Computed values

a-In–Ga–Zn–O with cation ratio In:Ga:Zn = 2:2:1, O atom (bonded to 2 In and 1 Zn; 3.06 Å from the defect) at interstitial H (charge +1; as a hydroxyl; nearest metals Ga at 2.4 Å, Zn at 2.6 Å, In at 2.7 Å, Ga at 2.8 Å and In at 2.9 Å)
functional: r2SCAN meta-GGA
remark: not checked against measurements; a learned potential made the glass; without the cell's charged background, about 0.2 eV higher per unit of positive charge; with the core hole its sign may differ
initial-state contribution to the O 1s binding energy shift from the average over O atoms in the defect-free film: -0.11 eV
O 1s BE shift (initial state only, same atom, defective minus pristine): -0.04 eV

amorphous InGaZnO4 of low density (4.75 g/cm³), O atom (bonded to 1 In, 1 Ga and 1 Zn; to 2 In and 1 Ga without the defect; 2.87 Å from the defect) at an O vacancy holding one H (charge -1; as H on metal; the missing O was bonded to 2 In and 1 Zn; nearest metals Zn at 1.8 Å, In at 2.3 Å, In at 2.3 Å, Ga at 3.2 Å and Ga at 3.7 Å)
functional: r2SCAN meta-GGA
remark: not checked against measurements; a learned potential made the glass; metals trap two of the electrons, and in HSE06 such forms are almost never as stable as charge +1; without the cell's charged background, about 0.2 eV higher per unit of positive charge; with the core hole its sign may differ
initial-state contribution to the O 1s binding energy shift from the average over O atoms in the defect-free film: -0.07 eV
O 1s BE shift (initial state only, same atom, defective minus pristine): -0.01 eV

a-In–Ga–Zn–O with cation ratio In:Ga:Zn = 2:1:3, O atom (bonded to 1 Ga and 2 Zn; to 2 Ga and 1 Zn without the defect; 1.61 Å from the defect) at interstitial H (charge -1; as a hydroxyl; nearest metals Ga at 2.4 Å, Zn at 2.5 Å, Zn at 2.5 Å, In at 2.5 Å and Zn at 2.6 Å)
functional: r2SCAN meta-GGA
remark: not checked against measurements; a learned potential made the glass; it may ionize in a larger cell; metals trap two of the electrons, and in HSE06 such forms are almost never as stable as charge +1; includes a lasting rearrangement of the glass; without the cell's charged background, about 0.2 eV higher per unit of positive charge; with the core hole its sign may differ
initial-state contribution to the O 1s binding energy shift from the average over O atoms in the defect-free film: -0.52 eV
O 1s BE shift (initial state only, same atom, defective minus pristine): -0.92 eV

amorphous In-Ga-Zn oxide (In:Ga:Zn = 2:1:2), O vacancy holding one H (charge -1; with two electrons trapped on metals)
functional: r2SCAN meta-GGA
remark: not checked against measurements; a learned potential made the glass; without the cell's charged background, about 0.2 eV higher per unit of positive charge; with the core hole its sign may differ; most sites may ionize in a larger cell; some sites aren't minima in HSE06; some sites include a lasting rearrangement of the glass; most sites are probably less stable than at charge +1
initial-state O 1s BE shift (avg. over O within 4 Å of the defect vs. same atoms without it, avg. of 10 sites): -0.03 eV
initial-state O 1s ⟨EB(with defect) − EB(without defect)⟩ over the same O atoms within 4 Å of the defect (minimum of 10 sites): -0.15 eV
O 1s core-level shift ΔEB in the initial-state approximation, averaged over all O within 4 Å of the defect and referenced to those atoms without the defect (highest value among 10 sites): 0.10 eV